Ga3As2Sb [I-4m2] (on the lattice of Al3As2Sb) was studied in GGA-PBEsol, where its shear modulus (Hill average) equals 36.36 GPa, its Young's modulus (Hill average) equals 91.23 GPa, its elastic constant C11 equals 116.7 GPa, its elastic constant C12 equals 25.06 GPa, its elastic constant C13 equals 44.65 GPa and its elastic constant C33 equals 95.51 GPa.
Within GGA-PBE, Ga3NPAs [P3m1] (-1.2% biaxial strain in the (11-20) plane) is found to have a calculated band gap of 0.00 eV.